PBEsol+DMFT gives tetragonal Ta3Nb2Rh [P4/mmm] a maximum PM-phase persistent d-shell moment of 0.074 μ_B, a largest instantaneous d-shell magnetic moment of 1.723 μ_B and a quasiparticle mass enhancement 1/Z of 1.055.
OFR2 gives monoclinic SrSb2 [P21/m] an E_form of -0.7 eV/atom.
DFT-LDA gives tetragonal Ti2Pt8Zn3InGa2 [I4/mmm] an electronic DOS in a window of about ±0.4 eV centered on the Fermi energy of 0.432 states/eV per atom.
HSE06+D3 predicts that monoclinic HgN3 (mercurous azide) [P21/c] (under 0.5 GPa pressure) has a calculated smallest valence-to-conduction band gap at the same k-point of 3.530 eV.
MACE-MPA-0 (machine-learned potential) predicts that Zr2SiC [P63/mmc] (+0.5% biaxial strain in the (0001) plane) has a V/N of 16 A^3/atom.
DD-RSH-CAM predicts that CaLa2MnO6 [R-3] has a magnetization M of 0.3 μB/atom.
LDA+SOC gives Ti5Fe4Au [P4/mmm] a calculated energy gap of 0.0 eV.
r2SCAN+rVV10 gives trigonal V2Pt2Se5Te3 [P3m1] a magnetization M of 0.2 μB/atom.